compound	case	theory	remark	result
an As vacancy near the interface of Al2O3 on As-terminated GaAs(001)	3.6 Å into the GaAs from interface 1, the upper As-terminated (001) face of GaAs against Al2O3, at a site bonded to 4 Ga	r²SCAN	one site in one model; includes a wider rearrangement of the stack; the defect moves or rebonds away from this site; not converged with the cell's size; the same calculation in HSE06 missed its lab check	(+1/-1) charge transition level above the VBM of GaAs 0.35 eV
missing As atom near the interface of a HfO2 film on GaAs(110)	5.0 Å from interface 1 toward the GaAs bulk, top (110) GaAs/HfO2 boundary, bonds to 4 Ga	r²SCAN	one site in one model; the defect moves or rebonds away from this site; the same calculation in HSE06 missed its lab check	(-1/-3) charge transition level above the VBM of GaAs 0.65 eV
As vacancy near the interface of pseudomorphic Al0.25Ga0.75As on GaAs(001)	0.7 Å into the GaAs from interface 1, site bonded to 4 Ga	HSE	one site in one model; the defect moves or rebonds away from this site; not converged with the cell's size; this method missed its lab check	(-1/-3) charge transition level above the VBM of GaAs 0.97 eV; trap depth below the GaAs conduction band edge, -1/-3 transition 0.28 eV; (-1/-3) charge transition level above the VBM of Al0.25Ga0.75As 1.11 eV; trap depth below the Al0.25Ga0.75As conduction band edge, -1/-3 transition 0.47 eV
interstitial H near the interface of pseudomorphic In0.5Ga0.5P on GaAs(001)	7.1 Å into the GaAs from interface 1, bonded to 1 As + 1 Ga at charge +1, bonded to 1 Ga at charge -1	r²SCAN	one site in one model; a metastable level in HSE06; the same calculation in HSE06 missed its lab check	(0/-1) charge transition level above the VBM of GaAs 0.23 eV